Calculated properties

transition-state theory on optB88-vdW//r2SCAN+rVV10 predicts that dicobalt hexacarbonyl tert-butylacetylene adsorbed on a full inhibitor layer of aniline (bound by aniline → C6H6N* + ½ H2; 5.4 per nm²), less one molecule per cell, on bare Cu(111) (1.48 nm² cell, gas at 10 Pa) (remark: not checked against measurements; with estimated vibrations) has a log10 of the equilibrium site occupancy (fraction of sites) by the intact molecule at 250 °C, neglecting reactions of -5.7. ωB97M-V//r2SCAN+rVV10 gives bis(N,N'-diisopropylacetamidinato)cobalt adsorbed on amorphous Si3N4 film surface with NH2 and NH site densities of 4.3 and 4.3 nm⁻², respectively (2.33 nm² supercell) (remark: not checked against measurements; one patch of a glass that a learned potential made; the slab has a lower form) an energy of molecular adsorption, with negative values meaning bound of -1.40 eV. transition-state theory on rev-vdW-DF2//r2SCAN+rVV10 gives the reaction TiI4 → TiI3* + I* at a full inhibitor layer of butanethiol (bound by BuSH → C4H9S* + ½ H2; 5.6 per nm²), less one molecule per cell, on pristine (100) surface of TiN (at a gas pressure of 10 Pa, in a 1.78 nm² simulation cell) (remark: not checked against measurements; the inhibitors move aside, over an unknown barrier; the product can fall back, so it assumes a further step that takes 1 s; the reference layer relaxed to a lower form; with estimated vibrations) a log10 of the net rate per site in s⁻¹ at 250 °C, for this reaction in the absence of competing ones of -19.3, a log10 of the net rate per site in s⁻¹ at 400 °C, for this reaction in the absence of competing ones of -18.1 and a log10 of the net rate per site in s⁻¹ at 550 °C, for this reaction in the absence of competing ones of -17.2. transition-state theory on rev-vdW-DF2//r2SCAN+rVV10 gives the reaction Ru(EtCp)(NC4H4) → C11H12NRu* + H* (by C-H scission; Ru(EtCp)(NC4H4) = (ethylcyclopentadienyl)(pyrrolyl)ruthenium) on model native oxide of Mo: a-MoO3, 4.1 OH nm⁻² (at a gas pressure of 10 Pa, in a 1.46 nm² simulation cell) (remark: this method missed its lab check on sticking probabilities; an upper limit; from a constrained structure, not a true saddle; its electronic state is in doubt; one patch of a glass that a learned potential made; with estimated vibrations) a log10 k_fwd (k_fwd in s⁻¹, adsorbed reactant) at 250 °C of -13.9. transition-state theory on rev-vdW-DF2//r2SCAN+rVV10 predicts that bis(cyclopentadienyl)dimethylhafnium adsorbed on a full inhibitor layer of aniline (bound by aniline → C6H6N* + ½ H2; 2.7 per nm²) on clean (110) surface of tungsten (1.48 nm² supercell) (remark: not checked against measurements; its electronic state is in doubt; with estimated vibrations) has an activation energy for molecular desorption from the Arrhenius equation at 250 °C of 0.61 eV, a decadic logarithm of the molecular desorption rate constant in s⁻¹ at 150 °C of 10.5, a decadic logarithm of the molecular desorption rate constant in s⁻¹ at 250 °C of 11.9 and a decadic logarithm of the molecular desorption rate constant in s⁻¹ at 350 °C of 12.8. transition-state theory on rev-vdW-DF2//r2SCAN+rVV10 gives the reaction [C7H17NO2Si]H* + Ru(EtCp)2 → [C7H17NO2Si]Ru(EtCp)* + EtCpH (Ru(EtCp)2 = bis(ethylcyclopentadienyl)ruthenium) at a full inhibitor layer of (3-aminopropyl)triethoxysilane (bound by APTES + H* → SiC7H18NO2* + C2H6O; 1.4 per nm²), less one molecule per cell, on a-SiO2 slab with 4.1 surface OH per nm² (at a gas pressure of 10 Pa, in a 1.45 nm² simulation cell) (remark: not checked against measurements; an unconfirmed saddle; one patch of a glass that a learned potential made; other bonds change too; the separated products may be too high; the slab has a lower form; with estimated vibrations) a log10 of the net rate per site in s⁻¹ at 250 °C, for this reaction in the absence of competing ones of -21.9 and a log10 of the net rate per site in s⁻¹ at 350 °C, for this reaction in the absence of competing ones of -18.8. optB88-vdW//r2SCAN+rVV10 predicts that HfI4 adsorbed on a full inhibitor layer of acetic acid (bound by AcOH + OH* → C2H3O2* + H2O; 6.7 per nm²), less one molecule per cell, on a-HfO2 slab with 6.7 surface OH per nm² (1.19 nm² supercell) (remark: not checked against measurements; includes a rearrangement of the surface; one patch of a glass that a learned potential made) has an energy of molecular adsorption, with negative values meaning bound of -1.53 eV. transition-state theory on optB88-vdW//r2SCAN+rVV10 predicts that the reaction C6H15OSi* + H2 → C6H16OSi + H* at a full inhibitor layer of butyl(dimethylamino)dimethylsilane (bound by SiMe2(nBu)(NMe2) + H* → SiC6H15* + C2H7N; 2.7 per nm²) on amorphous Al2O3 with 7.2 OH per nm² (1.11 nm² cell, gas at 10 Pa) (remark: r2SCAN+rVV10 missed its lab check on layers' densities and losses; one patch of a glass that a learned potential made; the slab has a lower form) has an Arrhenius Ea of the reaction from the adsorbed state at 250 °C of 1.92 eV, a log10 k_fwd (k_fwd in s⁻¹, adsorbed reactant) at 250 °C of -6.9, a log10 kr (reverse reaction, kr in s⁻¹) at 250 °C of 12.8 and a log10 of the reactive sticking coefficient at 250 °C of -21.3. rev-vdW-DF2//r2SCAN+rVV10 predicts that the reaction [C4H9S]* + ZnEt2 → Et* + [C4H9S]ZnEt* (ZnEt2 = diethylzinc) at a full inhibitor layer of butanethiol (bound by BuSH → C4H9S* + ½ H2; 5.9 per nm²), less one molecule per cell, on clean (110) surface of molybdenum (1.54 nm² supercell) (remark: not checked against measurements) has a reaction energy from the separated reactants to the adsorbed products of -0.24 eV. transition-state theory on r2SCAN+rVV10 (no better than guessing on published processes) predicts that the initial uptake of (1,3-cyclohexadiene)(p-cymene)ruthenium with no inhibitor on pristine Mo(110) compared to a-SiO2 with a surface OH density of 4.1 per nm² (p_precursor = 10 Pa) (remark: this method missed its lab check on sticking probabilities; first steps on ideal surfaces, not a film's selectivity; one patch of a glass that a learned potential made; the limits are for a further step that takes 1 s or no time; the slab has a lower form; this approach missed its lab check on selectivity; uptake on Mo(110) may be too high; uptake on SiO2 may be too low) has a lower bound on log10 of the ratio of uptake rates, Mo(110) to SiO2, at 150 °C of 1.3, a lower bound on log10 of the ratio of uptake rates, Mo(110) to SiO2, at 250 °C of 2.3, a lower bound on log10 of the ratio of uptake rates, Mo(110) to SiO2, at 350 °C of 3.1, an upper limit of log10 of the uptake rate on Mo(110) over that on SiO2 at 150 °C of 7.1, an upper limit of log10 of the uptake rate on Mo(110) over that on SiO2 at 250 °C of 9.6 and an upper limit of log10 of the uptake rate on Mo(110) over that on SiO2 at 350 °C of 11.3. r2SCAN+rVV10 predicts that MoO2Br2 adsorbed on bare cubic TaN(100), distorted (1.54 nm² cell) (remark: the ideal slab's distortion is peculiar to this cell) has a change in surface dipole moment per simulation cell upon adsorption (positive when its positive end faces outward) of -0.72 e Å, an adsorption-induced change in work function, ΔW of 0.75 eV, a zero-point energy correction to the adsorption energy of 0.04 eV and an adsorption entropy from harmonic vibrational frequencies at 250 °C and 1 bar of -221 J/(mol K). transition-state theory on optB88-vdW//r2SCAN+rVV10 predicts that the reaction O-H* + Ru(EtCp)(NC4H4) → O-Ru(NC4H4)* + EtCpH (Ru(EtCp)(NC4H4) = (ethylcyclopentadienyl)(pyrrolyl)ruthenium) on hydroxylated m-ZrO2(-111) with 4.5 bridging OH/nm² (at a gas pressure of 10 Pa, in a 1.33 nm² simulation cell) (remark: r2SCAN+rVV10 missed its lab check on sticking probabilities; a higher saddle may lie on the way) has a log10 k_fwd (k_fwd in s⁻¹, adsorbed reactant) at 250 °C of -3.2. rev-vdW-DF2//r2SCAN+rVV10 predicts that the reaction Ru(chd)(CO)3 → C9H7O3Ru* + H* (by C-H scission; Ru(chd)(CO)3 = tricarbonyl(1,3-cyclohexadiene)ruthenium) on clean (0001) surface of cobalt (0.84 nm² supercell) (remark: not checked against measurements) has a reaction energy from the separated reactants to the adsorbed products of -2.40 eV. transition-state theory on rev-vdW-DF2//r2SCAN+rVV10 predicts that the reaction MoCl5 → MoCl4* + Cl* at a full inhibitor layer of butylphosphonic acid (bound by BuPO3H2 → PC4H10O3* + ½ H2; 4.8 per nm²) on bare Pt(111) (1.67 nm² cell, gas at 10 Pa) (remark: not checked against measurements; from a constrained structure, not a true saddle; the final products' energy is unknown; the inhibitors move aside, over an unknown barrier; the top may be a constrained point on the way into the layer; with estimated vibrations) has a log10 of the net rate per site in s⁻¹ at 250 °C, for this reaction in the absence of competing ones of -21.0, a log10 of the net rate per site in s⁻¹ at 400 °C, for this reaction in the absence of competing ones of -16.5 and a log10 of the net rate per site in s⁻¹ at 550 °C, for this reaction in the absence of competing ones of -13.6. transition-state theory on HSE06-D3(BJ)//r2SCAN+rVV10 gives the reaction Mo(PhEt)2 → Mo(PhEt)* + PhEt (Mo(PhEt)2 = bis(ethylbenzene)molybdenum) on OH-terminated 4H-SiC(0001) (one OH per surface Si atom) (at a gas pressure of 10 Pa, in a 0.98 nm² simulation cell) (remark: r2SCAN+rVV10 missed its lab check on sticking probabilities; a lower path may exist; an electron probably moves on adsorption; crowded by its periodic images; on the hexagonally stacked one of this polytype's two terraces; the path was followed in a higher electronic state; the saddle covers only part of the step; the saddle may be that of another motion) an Arrhenius Ea of the reaction from the adsorbed state at 250 °C of 2.34 eV and a log10 k_fwd (k_fwd in s⁻¹, adsorbed reactant) at 250 °C of -9.1. transition-state theory on rev-vdW-DF2//r2SCAN+rVV10 predicts that TiBr4 adsorbed on a full inhibitor layer of aniline (bound by aniline → C6H6N* + ½ H2; 1.9 per nm²), less one molecule per cell, on clean (0001) surface of ruthenium (1.57 nm² supercell) (remark: not checked against measurements; a better pose may have been missed; with estimated vibrations) has an activation energy for molecular desorption from the Arrhenius equation at 400 °C of 1.06 eV, a decadic logarithm of the molecular desorption rate constant in s⁻¹ at 250 °C of 7.3, a decadic logarithm of the molecular desorption rate constant in s⁻¹ at 400 °C of 9.6 and a decadic logarithm of the molecular desorption rate constant in s⁻¹ at 550 °C of 11.0. transition-state theory on r2SCAN+rVV10 predicts that the reaction MoO2(acac)2 → MoO2(acac)* + acac* (MoO2(acac)2 = bis(acetylacetonato)dioxomolybdenum) on native oxide of tungsten, modeled as amorphous WO3 with 4.1 OH per nm² (at a gas pressure of 10 Pa, in a 1.46 nm² simulation cell) (remark: this method missed its lab check on sticking probabilities; a higher saddle may lie on the way; an approximate top, which may be no true saddle; one patch of a glass that a learned potential made; with estimated vibrations) has an Arrhenius Ea of the reaction from the adsorbed state at 250 °C of 0.93 eV, a log10 of the pre-exponential factor for the reaction from the adsorbed state in s⁻¹ at 250 °C of 12.3, a log10 k_fwd (k_fwd in s⁻¹, adsorbed reactant) at 250 °C of 3.4, a log10 kr (reverse reaction, kr in s⁻¹) at 250 °C of 0.1 and a log10 of forward reaction events per site per second at 250 °C, disregarding the reverse reaction of 1.6. r2SCAN+rVV10 predicts that the reaction MoO2Cl2 → MoO2Cl* + Cl* at a full inhibitor layer of (dimethylamino)trimethylsilane (bound by SiMe3(NMe2) → SiC4H12N* + CH3*; 1.1 per nm²) on bare WC(0001), ending in W (0.88 nm² cell) (remark: not checked against measurements) has a reaction energy from the separated reactants to the adsorbed products of -4.39 eV. rev-vdW-DF2//r2SCAN+rVV10 gives the reaction HfCl4 → HfCl3* + Cl* at a full inhibitor layer of butylphosphonic acid (bound by BuPO3H2 → PC4H10O3* + H*; 2.8 per nm²), less one molecule per cell, on wurtzite CoO(0001) with 5.7 bridging OH per nm² (a model of native cobalt oxide) (1.40 nm² supercell) (remark: not checked against measurements; in the adsorbed product the ligand only bridges to the surface; this method nearly closes the oxide's gap) a reaction energy from the separated reactants to the adsorbed products of -2.50 eV. transition-state theory on optB88-vdW//r2SCAN+rVV10 (no better than guessing on published processes) gives the initial uptake of (2,4-dimethylpentadienyl)(ethylcyclopentadienyl)ruthenium with no inhibitor on pristine Co(0001) compared to a-SiO2 with a surface OH density of 4.1 per nm² (p_precursor = 10 Pa) (remark: r2SCAN+rVV10 missed its lab check on sticking probabilities; first steps on ideal surfaces, not a film's selectivity; one patch of a glass that a learned potential made; the limits are for a further step that takes 1 s or no time; the slab has a lower form; this approach missed its lab check on selectivity; uptake on SiO2 is rough) a lower bound on log10 of the ratio of uptake rates, Co(0001) to SiO2, at 150 °C of 0.0 and an upper limit of log10 of the uptake rate on Co(0001) over that on SiO2 at 150 °C of 4.3. transition-state theory on optB88-vdW//r2SCAN+rVV10 gives bis(ethylcyclopentadienyl)ruthenium adsorbed on a full inhibitor layer of butanethiol (bound by BuSH → C4H9S* + ½ H2; 6.5 per nm²) on bare NiAl(110) (0.92 nm² cell, gas at 10 Pa) (remark: not checked against measurements; crowded by its periodic images; with estimated vibrations) a log10 of the equilibrium site occupancy (fraction of sites) by the intact molecule at 250 °C, neglecting reactions of -5.9. transition-state theory on rev-vdW-DF2//r2SCAN+rVV10 gives MoO2Cl2 adsorbed on a full inhibitor layer of butylphosphonic acid (bound by BuPO3H2 → PC4H10O3* + H*; 3.8 per nm²), less one molecule per cell, on bare C54 TiSi2(001) surface (1.57 nm² supercell) (remark: not checked against measurements; the slab has a lower form; with estimated vibrations) an activation energy for molecular desorption from the Arrhenius equation at 400 °C of 1.21 eV, a decadic logarithm of the molecular desorption rate constant in s⁻¹ at 250 °C of 6.2, a decadic logarithm of the molecular desorption rate constant in s⁻¹ at 400 °C of 8.9 and a decadic logarithm of the molecular desorption rate constant in s⁻¹ at 550 °C of 10.5. transition-state theory on rev-vdW-DF2//r2SCAN+rVV10 predicts that HfCl4 adsorbed on a full inhibitor layer of aniline (bound by aniline → C6H6N* + ½ H2; 3.0 per nm²) on clean (111) surface of rhodium (0.99 nm² supercell) (remark: not checked against measurements; its electronic state is in doubt; r2SCAN+rVV10's magnetism here may be an artefact; with estimated vibrations) has an activation energy for molecular desorption from the Arrhenius equation at 250 °C of 0.89 eV, a decadic logarithm of the molecular desorption rate constant in s⁻¹ at 150 °C of 6.8, a decadic logarithm of the molecular desorption rate constant in s⁻¹ at 250 °C of 8.9 and a decadic logarithm of the molecular desorption rate constant in s⁻¹ at 350 °C of 10.2.